formula  symmetry  experiment  functional  result
Cs2NaCl3  Cmcm  -  r2SCAN+rVV10  formation energy from the elements -2.23 eV/atom
intermetallic BaMg3In3  Pmmn, No. 59  -  r2SCAN  C11 80.4 GPa; C12 28.6 GPa; C13 20.5 GPa; C22 56.2 GPa; C23 18.7 GPa; C33 84.2 GPa
intermetallic La6YRh4  P1, No. 1  -  r2SCAN  product of resistivity and electron mean free path along the least favourable axis 38.9 ×10⁻¹⁶ Ω m²
intermetallic Mg2Ag2Al  Immm, No. 71  -  r2SCAN  theoretical electronic band gap 0.00 eV
tantalum oxide (TaO2)  I41/a, No. 88  -  r2SCAN  effective mass of electrons in the (001) plane 1.8 m_e; electron mass parallel to the c-axis 3.2 m_e
AlCuSeTe  Cc, No. 9  -  r2SCAN  cell volume per atom 24.4 Å3/atom
IrNaO8S2  C2/m, No. 12  -  r2SCAN  E_coh (SOC) 4.39 eV/atom
BrC7F4N  Pna21, No. 33  -  r2SCAN+rVV10 shifted to the HSE06 gap  n_a(589 nm) 1.57; b-axis refractive index at 589 nm 2.07; refractive index at 589 nm for light polarized along c 1.91
calcium bismuth oxide (CaBi2O4)  R-3m, No. 166  -  r2SCAN+rVV10  shortest Bi–O bond length 2.00 Å; shortest Ca–O bond length 2.46 Å
Sc4GaAlO  Cmcm  -  r2SCAN  formation energy from the elements -1.24 eV/atom
intermetallic La15Y4Sc  P4/mmm, No. 123  -  r2SCAN  incompressibility 26 GPa
potassium technetium iodide (K2TcI6)  P21/c, No. 14  -  r2SCAN+rVV10  3p orbital population per K atom (occupied states) 6.0; centroid of the occupied K 3p PDOS (E_VBM = 0) -12.85 eV; 4d orbital population per Tc atom (occupied states) 5.7; centroid of the occupied Tc 4d PDOS (E_VBM = 0) -2.65 eV; 5p orbital population per I atom (occupied states) 5.4; centroid of the occupied I 5p PDOS (E_VBM = 0) -1.45 eV
potassium sodium gadolinium iodide (KNa2GdI6)  C2, No. 5  -  r2SCAN+rVV10  μ_Gd 7.01 μB
H3N  P213, No. 198  -  r2SCAN+rVV10  average N Bader charge -1.20 e; average H Bader charge 0.40 e
ScZn3  Fm-3m  -  r2SCAN  g(E_F) 0.29 per eV per atom
TlCeP2S7  P21/c  -  r2SCAN+rVV10  magnetic moment 0.09 Bohr magnetons per atom
C8H18N2O9  P2/c, No. 13  -  r2SCAN+rVV10  cell volume per atom 8.1 Å3/atom
TaRhP  P-62m  -  r2SCAN  colour parameter L* 77; a* -1; CIELAB b* (+ yellow, − blue) 7; colour coordinate C* (CIELAB) 7
sodium thallium nitride (NaTlN)  C2/m, No. 12  -  r2SCAN  total DOS at the Fermi energy calculated with SOC 0.35 per eV per atom
Sc2HfPd5  Pbam  -  r2SCAN  total DOS at the Fermi energy calculated with SOC 0.54 per eV per atom
magnesium chromium oxide (MgCrO3)  P-1, No. 2  -  r2SCAN+U  effective density of states in the valence band at 300 K 1.6e+20 cm^-3; spacing between the uppermost valence band and the next one of like spin 0.19 eV; separation of the valence-band edges of the two spin channels 1.24 eV
Li4ZrRuO6  C2  -  HSE06  theoretical electronic band gap 1.78 eV
ordered Mg0.2Cd0.8Te  R3m, No. 160  -  r2SCAN+rVV10  average Mg Bader charge 1.60 e; average Cd Bader charge 0.61 e; average Te Bader charge -0.81 e
barium strontium indium arsenide (BaSr2In2As4)  C2/m, No. 12  -  r2SCAN+rVV10  effective mass of electrons along the crystallographic b axis 0.13 m_e; electron effective mass along a direction 22° from the reciprocal axis c* 0.33 m_e; effective electron mass m*_e (∥ [10−1]) 2.3 m_e
CuO8P2Sn  P21/m, No. 11  -  r2SCAN+U  formation energy from the elements -2.08 eV/atom
Se2Te  P1, No. 1  -  r2SCAN+rVV10  5s orbital population per Te atom (occupied states) 1.9; centroid of the occupied Te 5s PDOS (E_VBM = 0) -11.19 eV; 5p orbital population per Te atom (occupied states) 3.9; centroid of the occupied Te 5p PDOS (E_VBM = 0) -3.07 eV; 4p orbital population per Se atom (occupied states) 4.1; centroid of the occupied Se 4p PDOS (E_VBM = 0) -3.32 eV
lanthanum tungsten oxide (La2WO6)  Pbca, No. 61  La2WO6 (phase not stated): formation enthalpy -2807 kJ/mol  r2SCAN  formation energy from the elements -3.26 eV/atom
intermetallic SrLaZn2  P4/mmm, No. 123  -  r2SCAN  EFG V_zz (Sr) -1.20 ×10²¹ V/m²; EFG asymmetry (Sr) 0.00; magnitude of e²qQ/h at the Sr site 8.87 MHz; highest nuclear quadrupole resonance frequency of strontium 1.48 MHz; EFG V_zz (La) 5.09 ×10²¹ V/m²; EFG asymmetry (La) 0.00
thallium iron bromide (TlFeBr4)  I41/amd, No. 141  -  HSE06  theoretical electronic band gap 2.80 eV
C3N3V8Zn2  P-3m1, No. 164  -  r2SCAN  g(E_F) 0.38 per eV per atom
intermetallic Pt2AuZn2  P4/mbm, No. 127  -  r2SCAN  formation energy from the elements -0.41 eV/atom
C12H24MnN10O10  P-1, No. 2  -  r2SCAN+rVV10  formation energy from the elements -0.52 eV/atom